With DFT (r2SCAN), we obtain for Au₂Nb (P6/mmm) a highest phonon frequency of 189 cm-1, a mean phonon frequency of 127 cm-1, a Debye temperature of the mean phonon frequency of 244 K, a widest phonon gap of 0 cm-1, a zero point energy of 23.6 meV/atom and an isochoric specific heat at 298 K of 0.148 J/(g K). With r2SCAN+rVV10, we obtain for InNaTe₂ (I4/mcm) a highest phonon frequency of 199 cm-1, a mean phonon frequency of 96 cm-1, a Debye temperature of the mean phonon frequency of 184 K, a widest phonon gap of 0 cm-1, a zero point energy of 17.8 meV/atom and an isochoric specific heat at 298 K of 0.248 J/(g K). With DFT (r2SCAN), we obtain for Fe₃Mg₄Yb₄H₂₂ (P-43m) (remark: has imaginary modes; may be too low, without LO-TO splitting) a highest phonon frequency of 1888 cm-1. Calculations on YBaSi₄N₇ (P6₃mc) with DFT (r2SCAN) yield a highest phonon frequency of 1055 cm-1, a highest longitudinal phonon frequency at gamma of 1055 cm-1, a mean phonon frequency of 503 cm-1, a Debye temperature of the mean phonon frequency of 965 K, a widest phonon gap of 35 cm-1 and a zero point energy of 93.6 meV/atom. With r2SCAN+rVV10, we obtain for ilmenite-type TiSnO3 (R-3) a highest phonon frequency of 741 cm-1, a highest longitudinal phonon frequency at gamma of 741 cm-1, a mean phonon frequency of 343 cm-1, a Debye temperature of the mean phonon frequency of 658 K, a widest phonon gap of 0 cm-1 and a zero point energy of 63.8 meV/atom. With r2SCAN+U, we obtain for VBaO₃ (P1) a highest phonon frequency of 727 cm-1, a highest longitudinal phonon frequency at gamma of 722 cm-1, a mean phonon frequency of 318 cm-1, a Debye temperature of the mean phonon frequency of 610 K, a widest phonon gap of 11 cm-1 and a zero point energy of 59.2 meV/atom. With DFT (r2SCAN), we obtain for Ga₃Ir (P4₂/mnm) (remark: has imaginary modes; may be too low, without LO-TO splitting) a highest phonon frequency of 319 cm-1. Calculations on Sr3MgPdO6 (R-3c) with DFT (r2SCAN) yield a highest phonon frequency of 650 cm-1, a highest longitudinal phonon frequency at gamma of 650 cm-1, a mean phonon frequency of 307 cm-1, a Debye temperature of the mean phonon frequency of 589 K, a widest phonon gap of 57 cm-1 and a zero point energy of 57.1 meV/atom.